Task: estimate the r²SCAN result for Mg$_{5}$SSe$_{4}$ (space group Immm).
Answer: bulk modulus 69 GPa

Task: estimate the r²SCAN result for MoAs2 (space group C2/m) (at 5 GPa).
Answer: bulk modulus 174 GPa

Q: What does rVV10 give for LuAlBr$_{4}$Cl$_{2}$ (space group C2)?
A: The bulk modulus is 19 GPa.

Task: estimate the PBEsol result for GaAl$_{6}$P$_{4}$As$_{3}$ (space group R3m).
Answer: bulk modulus 80 GPa

Q: What does EAM (force field) give for Ti$_{6}$PdAg (space group Pm$\bar{3}$)?
A: The bulk modulus is 104 GPa.

Task: estimate the SevenNet-l3i5 (machine-learned potential) result for YTiPO (space group P4/nmm).
Answer: bulk modulus 91 GPa

Task: estimate the HSE06+D3(BJ) result for Al$_{2}$HfN$_{2}$ (space group R$\bar{3}$m).
Answer: bulk modulus 203 GPa

Task: estimate the PBEsol result for MgZnCdGe$_{3}$As$_{6}$ (space group P1).
Answer: bulk modulus 60 GPa

Task: estimate the vdW-DF2 result for Y$_{4}$AsN$_{3}$ (space group Pm$\bar{3}$m).
Answer: bulk modulus 111 GPa

Q: What does r²SCAN give for GaAsO$_{4}$ (space group I$\bar{4}$)?
A: The bulk modulus is 25 GPa.

Q: What does PBEsol give for MgZnSi$_{2}$P$_{4}$ (space group I$\bar{4}$)?
A: The bulk modulus is 84 GPa.

Q: What does PBEsol give for Cs$_{2}$ScAlTe$_{4}$ (space group C2)?
A: The bulk modulus is 12 GPa.

Task: estimate the PET-MAD-S 1.6+D3(BJ) (machine-learned potential) result for In3Ga2As2Bi3 (space group R3m).
Answer: bulk modulus 46 GPa

Task: estimate the PET-MAD-S 1.6 (machine-learned potential) result for K2Li4BiSb (space group Pmm2).
Answer: bulk modulus 18 GPa

Q: What does PET-OMAD-S (machine-learned potential) give for Sr$_{2}$MgAg (space group P4mm)?
A: The bulk modulus is 22 GPa.

Task: estimate the PBEsol result for CsAgSeF$_{6}$ (space group P312).
Answer: bulk modulus 21 GPa

Q: What does PBEsol give for TaFeIr$_{2}$ (space group I$\bar{4}$m2) (remark: not the ground state)?
A: The bulk modulus is 286 GPa.

Q: What does PBEsol give for CsIF6 (space group R-3m)?
A: The bulk modulus is 8 GPa.

Q: What does MACE-MPA-0 (machine-learned potential) give for SnCd2SiSb4 (space group I-42m)?
A: The bulk modulus is 38 GPa.

Q: What does MACE-MPA-0 (machine-learned potential) give for Ti4C2PSe (space group P-6m2)?
A: The bulk modulus is 175 GPa.

Task: estimate the PBEsol result for AgAlSiS$_{4}$ (space group I$\bar{4}$).
Answer: bulk modulus 43 GPa

Task: estimate the PBEsol result for ScCo$_{2}$BSi (space group I4mm).
Answer: bulk modulus 194 GPa

Q: What does CAM-B3LYP give for ZnGePAs (space group Cc)?
A: The bulk modulus is 79 GPa.

Task: estimate the r²SCAN result for Ir$_{3}$Si (space group I4/mcm).
Answer: bulk modulus 326 GPa

Q: What does r²SCAN give for Mn$_{2}$OsAl$_{3}$ (space group P4/mmm) (remark: doubtful)?
A: The bulk modulus is 139 GPa.

Task: estimate the PBEsol result for CsRbGa2S4 (space group C2).
Answer: bulk modulus 16 GPa

Q: What does GAM give for LiSrAs (space group P4/nmm)?
A: The bulk modulus is 33 GPa.

Q: What does PET-MAD-S 1.6 (machine-learned potential) give for Co$_{2}$SbAsTe$_{2}$ (space group P2$_{1}$)?
A: The bulk modulus is 105 GPa.

Task: estimate the PBEsol result for Zn$_{3}$HgS$_{2}$Se$_{2}$ (space group C2).
Answer: bulk modulus 67 GPa

Task: estimate the r²SCAN result for LaPt$_{5}$Al$_{2}$ (space group I4/mmm).
Answer: bulk modulus 166 GPa

Q: What does PBEsol give for YIrGa$_{5}$ (space group P4/mmm)?
A: The bulk modulus is 102 GPa.

Q: What does PBEsol give for BaLuO$_{6}$Cl (space group P312)?
A: The bulk modulus is 89 GPa.